## (100) FeB-type HfSi surface (Pnma), film thickness 13.8 Å
r2SCAN+rVV10 results
work function: 2.80 eV

## (001) TiNbN$_{2}$ surface (I4$_{1}$/amd), film thickness 4.3 Å
DFT (PBEsol) results
work function: 2.96 eV

## (100) Ni$_{2}$Au surface (C2/m), film thickness 13.1 Å
DFT (PBE) results
work function: 5.12 eV

## (11-20) Si$_{4}$C surface (R3m), film thickness 5.2 Å
DFT-LDA results
work function: 4.85 eV